Calculated properties

r²SCAN+D3(BJ)-ATM gives Zr substituting for Nb in B-Nb2O5 in C2/c (1 in 8) a net μ_spin per cell of 1 Bohr magnetons and a max. atomic spin moment m_s of 0.631 Bohr magnetons.